reaction Pt(PF3)2* → Pt(PF3)* + PF3* on Si-terminated PtSi(011) (axes b < a < c) precovered with 10.1 Si per nm², lateral cell area: 1.58 nm² / rev-vdW-DF2 (remark: this method puts whole depositions too far uphill) / reaction energy relative to isolated adsorbed species, without coadsorbate interactions 0.25 eV
lone rhenium atom on a free-standing one-layer 1H-WSe2 membrane with a small pore of two neighbouring missing Se columns, at the site where it adsorbs / r2SCAN+rVV10 / Bader charge on the Re atom -0.25 e / Hirshfeld atomic spin moment, Re 0.13 μ_B / total magnetization 1 μ_B / distance of closest approach between Re and W atoms 2.40 Å / distance of closest approach between Re and Se atoms 2.62 Å
reaction Co(tmeda)Cl2* → Co(CH3N(CH3)CH2CHN(CH3)CH3)Cl2* + H* on Si-terminated CoSi2(111) precovered with 5.4 CH3 per nm², 1.49 nm² cell, tmeda: tetramethylethylenediamine / harmonic transition-state theory on optB88-vdW//rev-vdW-DF2 (remark: the same calculation in rev-vdW-DF2 missed its lab check on clean surfaces' barriers; the surface itself rearranges; only an estimate, as no saddle converged; may be too fast, as any rise to the separated fragments isn't counted) / log10 of the rate constant of the forward reaction in s⁻¹ at 200 °C 1.4 / log10 of the rate constant of the forward reaction in s⁻¹ at 300 °C 3.3 / log10 of the rate constant of the forward reaction in s⁻¹ at 400 °C 4.6
bare Si(100), with buckled dimers (p(2×2)), one impact of a neutral 25 eV Cl atom, incident along the normal, on a line that passes 1.79 Å from Si at the top and 0.84 Å from Si 1.4 Å below the top, slab at 0 K, depths below the host's highest atom, negative above it / r2SCAN molecular dynamics (remark: one trajectory, not a mean) / kinetic energy of the impinging particle at a simulation time of 32.5 fs 14.66 eV / kinetic energy of the impinging particle at a simulation time of 33.5 fs 13.38 eV / kinetic energy of the impinging particle at a simulation time of 62.6 fs 3.93 eV / kinetic energy of the impinging particle at a simulation time of 143.9 fs 0.23 eV / kinetic energy of the impinging particle at a simulation time of 282.7 fs 1.09 eV / kinetic energy of the impinging particle at a simulation time of 378.7 fs 0.14 eV
B1 MgO, B incorporated on the Mg sublattice complexed with B incorporated on the Mg sublattice, charge +1, spin 1/2, about C2 symmetry, nucleus: O with 1 B at 1.49 Å and 5 Mg at 2.10 to 2.41 Å, 1.49 Å from the atom with the most spin, mean of 2 alike / PBEsol on HSE06 geometries (remark: this charge is never the stable one) / ¹⁷O A_iso -19.8 MHz / anisotropic ¹⁷O hyperfine coupling constant b (A∥ = a + 2b) -10.2 MHz / ¹⁷O quadrupolar coupling constant C_Q -4.22 MHz / Voronoi atomic spin population ρ 0.061 electrons
HfZrO4 (space group Pc), Au on Hf's site, net spin 0 μB at charge +1 and 1 μB at charge 0 / HISS (remark: the host also self-traps holes; such barriers missed their lab check, and real ones can be far lower) / height of the crossing point above the initial-state minimum in the configuration coordinate diagram, hole capture at q = 0 0.00 eV / Marcus barrier height for hole trapping at the defect with charge 0 0.00 eV
SiO2 (amorphous, dried, strained and exposed Si, free OH: 1.4/nm²), O atom (bonded to C and Si, and to Si of the surface) of intact adsorbed SiPh(OMe)3, adsorbate coverage of 0.69 per nm² / r2SCAN ΔSCF on r2SCAN+rVV10 geometries (remark: its lab check passed, but had no case like this; one small patch, and a learned potential made the glass; the surface is metastable, as it has a lower form; at best metastable, as a reacted form is lower) / O 1s core-level binding energy (CLBE, from the surface's pre-adsorption vacuum level, aligned to one measured peak) 540.00 eV / O 1s BE shift from the substrate signal 1.83 eV / O 1s core-level shift excluding final-state screening, relative to the same line of the substrate 2.17 eV / relaxation contribution to the O 1s chemical shift with respect to the substrate peak -0.34 eV
amorphous Ga-Zn oxide (Ga:Zn = 2:1), Ga atom (bonded to 4 O at 1.80 to 1.91 Å), defect-free, quenched sample 6 / HSE06 on r2SCAN geometries (remark: such values missed their lab check; a learned potential made the glass) / ⁷¹Ga QCC (C_Q) 19.0 MHz
CoAl(001)/PbTiO3(001)/CoAl(001) capacitor (P4mm film, Co-terminated electrodes) under short-circuit boundary conditions, 16 cation planes thick, ending in TiO2 below and PbO above, CsCl-type CoAl strained to fit the film, abrupt single-domain model, polarized toward the top interface, planes counted from the interface that the polarization points away from / r2SCAN+rVV10 (remark: not checked against measurements) / out-of-plane component of the cation–anion relative polar displacement for cation layer 13 0.27 Å / out-of-plane component of the cation–anion relative polar displacement for cation layer 14 0.33 Å / out-of-plane component of the cation–anion relative polar displacement for cation layer 15 0.30 Å / out-of-plane component of the cation–anion relative polar displacement for cation layer 16 0.04 Å
anatase TiO2 co-doped with 1 In and 1 P on Ti sites per 16 formula units, zero-stress geometry in Pm, lowest-energy atomic arrangement found, directions of the perfect anatase cell, taking a ≤ b / PBEsol on r2SCAN+rVV10 geometries (remark: not checked against measurements) / average Born effective charge of P along the a axis 3.69 e / site-averaged b-axis Born effective charge of phosphorus 4.84 e / Born effective charge along c averaged over all P ions 4.61 e / average Born effective charge of O along the a axis -3.16 e / site-averaged b-axis Born effective charge of oxygen -2.89 e / Born effective charge along c averaged over all O ions -2.60 e
interstitial H near the interface of amorphous HfO2 on amorphous SiO2, 0.8 Å into the amorphous HfO2 from interface 1, bonded to 1 O at charge +1, bonded to 2 Hf at charge -1, Fermi level at the VBM of amorphous HfO2, against H2 molecules / HSE06 (remark: one site in one model; the H stays a proton, with its electrons on the stack's own atoms; not checked against measurements) / defect formation energy in charge state 0 1.89 eV
Ga2O3 in the amorphous state, H atom (neighbours Ga at 1.63 Å (which has 3 O), Ga at 1.83 Å (4 O); nearest O at 2.41 and 2.46 Å) at interstitial H (charge -1; as H on metal; nearest metals Ga at 1.6 Å, Ga at 1.8 Å, Ga at 3.3 Å, Ga at 3.3 Å and Ga at 3.4 Å) / HSE06 on r2SCAN geometries (remark: such values missed their lab check, which had only other elements; a learned potential made the glass; usually not the lowest form at this charge) / ²H quadrupole coupling C_Q (eQV_zz/h) 0.082 MHz / electric-field-gradient (EFG) asymmetry η 0.19
a free-standing (111) film of 10 cation layers cut from polar orthorhombic (Pca21) HfO2, polar axis c, bare / one-shot HSE06 on r2SCAN+rVV10 orbitals and geometries (remark: not checked against measurements; the k-mesh can miss a band edge) / electron affinity (EA) based on the bulk conduction band edge, on the face with positive polarisation charge -0.40 eV / bulk-referenced electron affinity (negative polarization face) 4.26 eV
interstitial nitrogen just below the copper (110) surface, 1.8 N nm⁻², minimum-energy site for 2.15 Å ≤ depth ≤ 4.3 Å / r2SCAN+rVV10 on rescaled rev-vdW-DF2 geometries (remark: the same calculation in rev-vdW-DF2 missed its lab check on pure metals) / absorption energy of N relative to NH3(g) − 3/2 H2(g) (negative = exothermic) 2.94 eV / ΔE vs. N(ads) 1.18 eV
neutral aqueous hydrolysis of Si(OSiH3)F2–OSiH3 (a cluster mimicking SiO2) at the Si–O bond, 1 extra explicit H2O, pure water, associative mechanism / B3LYP-D4/C-PCM (remark: this method missed its lab check) / Gibbs free energy increase at 25 °C between the two points that define the ωB97M-V barrier 77.7 kJ mol⁻¹
thermal atomic layer deposition of Rh on Rh(211) using (MeCp)Rh(chd) followed by CH3OH, doses: 10 Pa for 2 s then 100 Pa for 10 s, with 5 s purges, chd: 1,3-cyclohexadiene / a mean-field microkinetic model on rev-vdW-DF2 (worse than guessing on published processes) (remark: this model missed its lab check; every site acts as a step edge in the model; the precursor already loosens a ligand as it lands; the model has no sink for the precursor's carbon, so any that stays limits growth; by-products leave only because the model's crowding weakens their binding; self-limited growth, with solid C favoured; not yet steady; growth that counts as self-limited may still rise with the dose) / net Rh growth per cycle at 100 °C 0.46 atoms/nm² / net Rh growth per cycle at 300 °C 0.91 atoms/nm²
Si on Ga's site with added H near the interface of pseudomorphic Al0.25Ga0.75N on GaN(0001), 4.2 Å into the Al0.25Ga0.75N from interface 1, the Ga face, (0001), of GaN against Al0.25Ga0.75N / r2SCAN (remark: one site in one model; one charge is only metastable; the passivant doesn't stay bonded at the defect; its depth differs with its charge; the same calculation in HSE06 missed its lab check) / +2/+1 trap level above the GaN valence band edge 2.85 eV
a-HfO2-coated WS2 monolayer, O atom (bonded to 2 Hf at 1.92 to 1.96 Å with an angle of 137°; 4.7 Å from the defect's centre; 6.6 Å into the amorphous HfO2 from the other interface) at an O vacancy (charge 0; 5.2 Å into the amorphous HfO2 from the interface) in a stack / r2SCAN ΔSCF on HSE06+D3(BJ) geometries (remark: atoms' shifts narrowly missed their lab check; one small model of the interface) / O 1s core-level shift with respect to the mean binding energy in the interior of a-HfO2 without the defect -0.50 eV
interstitial H near the interface of pseudomorphic Ge on Si(001), 4.1 Å into the Si from interface 1, bonded to 2 Si at charge +1, bonded to 1 Si at charge -1, Fermi level at the VBM of Ge, against H2 molecules / r2SCAN (remark: one site in one model; not checked against measurements) / defect formation energy in charge state 0 1.69 eV / defect formation energy in charge state -1 1.28 eV
α-Al2O3, Zr incorporated on the Al sublattice complexed with Ca incorporated on the Al sublattice, charge +2, spin 1, about C1 symmetry, nucleus: Al with 6 O at 1.79 to 2.16 Å, 2.16 Å from the atom with the most spin / PBEsol on HSE06 geometries (remark: the isotropic part lacks core polarization) / ²⁷Al Fermi contact coupling A_iso -7.21 MHz / ²⁷Al dipolar hyperfine coupling b (A_∥ = a_iso + 2b) 0.07 MHz
wurtzite GaN, F at an interstitial site complexed with Ca incorporated on the Ga sublattice, charge -1, C1 symmetry, local vibrational mode: the 9th highest of 9, in a phonon gap / r2SCAN / fraction of the mode's kinetic energy localized on the defect's F atom 0.21 / kinetic energy distribution (KED) fraction for one calcium atom 2.18 Å from the defect's fluorine 0.10 / squared amplitude of the normalised mass-weighted eigenvector on one N atom at a distance of 2.27 Å from the defect F 0.03 / angle of the mode eigenvector to the crystallographic c axis at the defect's fluorine atom 51 °
initially bare ZrN(100), after adsorbing 14.3 S per nm², reaction 1/2 S2(g) → S(surface), 0.84 nm² cell / r2SCAN+rVV10 (remark: not checked against measurements; a rebuilt layer, which a real surface needn't reach; its electronic state is in doubt; the slab may be too thin) / average reaction energy from zero to this coverage -1.81 eV / avg. reaction energy, initial coverage 9.5 nm⁻², final coverage as stated -0.59 eV
rutile TiO2 (space group No. 136), Ru incorporated on the Ti sublattice, charge 0, spin 1, about D2h symmetry, nucleus: Ti with 6 O at 1.91 to 1.99 Å, 2.93 Å from the atom with the most spin, mean of 2 alike / DD-PBE0 on HSE06 geometries (remark: not checked against measurements; the sign means little, as η is near 1) / quadrupole coupling constant eQV_zz/h for titanium-47 -14.3 MHz
cubic Au (space group No. 225), free-standing (111) nanofilm (thickness 1.19 nm), 5 atomic planes, ordered array of 6.8 F adatoms per nm² on the upper surface / r2SCAN (remark: this method missed its lab check on elements' work functions) / work function Φ averaged over both faces 6.23 eV